Simulation summary

substitutional P at a site 2.3 Å below the Ru(10-11) surface / rev-vdW-DF2 (remark: this method missed its lab check on pure metals) / E_form(P_Ru) with respect to PH3(g) − 3/2 H2(g) and solid Ru 0.25 eV / segregation energy E_seg with respect to the same type of site at a depth of 4.4 Å (negative if this site is favoured) 0.05 eV